[r2SCAN+rVV10] methylated amorphous SiO2 (a model of SiOCH), with 2.8 Si-CH3 and 1.4 OH per nm², reaction O-H* + Ru(EtCp)2 → O-Ru(EtCp)* + EtCpH (Ru(EtCp)2 = bis(ethylcyclopentadienyl)ruthenium) at a full inhibitor layer of (dimethylamino)dimethyl(octyl)silane (bound by SiMe2(nOct)(NMe2) + H* → SiC10H23* + C2H7N; 0.7 per nm²), 1.45 nm² cell (remark: one patch of a glass that a learned potential made; the slab may have a lower form): reacting H-C distance at the transition state = 1.35 Å, reacting Ru-O distance at the transition state = 2.16 Å, reacting O-H distance at the transition state = 1.27 Å, reacting Ru-C distance at the transition state (shortest of 5) = 2.24 Å, reacting Ru-C distance at the transition state (longest of 5) = 3.07 Å
[PBEsol ΔSCF on r2SCAN+rVV10 geometries] pristine Co(0001), C atom (bonded to O and Mo, and to 2 Co of the surface) of intact adsorbed Mo(CO)6, surface coverage 1.19 nm⁻² (remark: its lab check passed, but had no case like this; at best metastable, as a reacted form is lower): core-level C 1s binding energy (from the Fermi level, calibrated to one measured line) = 285.79 eV